A (100) slab of SrGaSb (strontium gallium antimonide) [Pnma] (12.1 Å thin film) was studied in HSE, where its vacuum work function equals 4.00 eV.
A (001) thin film of Ti-In compound Ti₃In (thickness ≈ 10 Å, indexed as {10-10} in the underlying hexagonal cell) was studied in GGA-PBEsol, where its vacuum work function equals 4.08 eV.
4H-Ag(101̄1) [P6₃/mmc] (9.0 Å thin film) was studied in r²SCAN+D3(BJ) (remark: doubtful), where its vacuum work function equals 4.35 eV. In experiments on Ag (Fm-3m), the work function is 4.3 eV (bulk).
Within GGA-PBEsol, a (010) thin film of Cs-Rb-Tl-Bi compound CsRbTlBi (about 9 Å thick, orientation given in the ordered crystal's axes, with potassium in place of the outermost rubidium) is found to have a vacuum work function of 2.18 eV.
A (110) slab of Ni-Bi compound NiBi₂ [Pa3̄] (4.6 Å thin film) was studied in r²SCAN+rVV10, where its vacuum work function equals 4.21 eV.
The (010) surface of HfTiNi2 [P21/m] (5.9 Å film) was studied in r²SCAN, where its vacuum work function equals 4.03 eV.
A (110) slab of Ag-Cu-Zn compound Ag₄CuZn₅ [P4/mmm] (8.4 Å thin film) was studied in r²SCAN+SOC, where its vacuum work function equals 4.48 eV.
A (100) slab of CaMnFeGe₂ (calcium manganese iron germanide) [I4̄m2] (3.9 Å thin film) was studied in r²SCAN+SOC, where its vacuum work function equals 3.92 eV.
A (100) slab of W-Mo-Cr compound WMoCr [P4/nmm] (7.6 Å thin film) was studied in HSE, where its vacuum work function equals 3.89 eV.
The (101) surface of HfTa4Nb5 [P4/mmm] (9.7 Å film) was studied in HSE, where its vacuum work function equals 3.68 eV.
A (110) slab of Ni-Zn-Al compound NiZnAl₄ [I4₁/amd] (10.2 Å thin film) was studied in GGA-PBEsol, where its vacuum work function equals 4.52 eV.
Within r²SCAN, a (010) slab of Pd₃Te₂ (palladium telluride) [Ibam] (16.4 Å thin film) is found to have a vacuum work function of 4.66 eV.
A (110) thin film of Nb-Pt-Pd compound NbPt₄Pd₂ (about 11 Å thick, orientation given in the ordered crystal's axes, with zinc in place of the outermost palladium) was studied in GGA-PBEsol, where its vacuum work function equals 5.08 eV.
Hf₂CN(001) [I4₁/amd] (9.1 Å thin film) was studied in rMS-RPBEl (remark: doubtful), where its vacuum work function equals 2.61 eV.
Within LDA, a (100) thin film of Ti-Pt-In compound Ti₂Pt₂In (≈7-Å-thick layer, indices in the ordered crystal's lattice basis) is found to have a vacuum work function of 4.45 eV.
ordered Ta₀.₆Nb₀.₄C(010) [Immm] (8.9 Å thin film) was studied in BEEF-vdW, where its vacuum work function equals 3.75 eV.